First-principles data

Compound & Case & Theory & Remark & Result \\
\hline
In2O3 (Ia-3) with Se on 6.25% of the In sites (1.9×10²¹ cm⁻³) & periodic array of neutral dopants, site beside 6 O, at the undoped r2SCAN lattice, site symmetry 1, no spin-orbit coupling & LAK on r2SCAN geometries & not checked against measurements; another form is close in energy, and other methods may prefer it & computed mean energy of the lowest dopant-induced gap band relative to the valence-band maximum 0.08 eV; computed bottom of the lowest impurity band in the gap, above the valence band edge 0.04 eV; computed upper edge of the lowest impurity band in the forbidden gap relative to the valence-band top 0.14 eV; filling fraction of the lowest-lying in-gap impurity band 100 %; localisation on the Se atom of the lowest in-gap impurity band 0.0 %; share on Se's neighbours of the lowest impurity band in the gap 34 % \\
MgZnO$_{2}$ (Pmc21) with Sb replacing 6.25% of the Mg atoms, i.e. 1.3×10²¹ Sb atoms per cm³ & long-range-ordered alloy, q = 0 dopant with periodic images, r2SCAN lattice of the undoped host, site point group m, no SOC & TASK on r2SCAN geometries & not checked against measurements; another form is close in energy, and other methods may prefer it & computed mean energy of the lowest dopant-induced gap band relative to the valence-band maximum 0.11 eV; computed bottom of the lowest impurity band in the gap, above the valence band edge 0.07 eV; computed upper edge of the lowest impurity band in the forbidden gap relative to the valence-band top 0.15 eV; filling fraction of the lowest-lying in-gap impurity band 100 %; localisation on the Sb atom of the lowest in-gap impurity band 0.0 %; share on Sb's neighbours of the lowest impurity band in the gap 20 % \\